First-principles data

PBE+D3(BJ) predicts that a neutral Mo-site vacancy in ordered W0.5Mo0.5Te2 [P2_1/m, no. 11] (24-atom cell) has a density of electronic states g(E) within roughly 0.4 eV on either side of the Fermi level of 0.439 states/eV per atom.
DFT-PBEsol gives a neutral Zr-site vacancy in HfZrTi2N4 [C2/m, no. 12] (32-atom cell) a density of electronic states g(E) within roughly 0.4 eV on either side of the Fermi level of 0.322 states/eV per atom.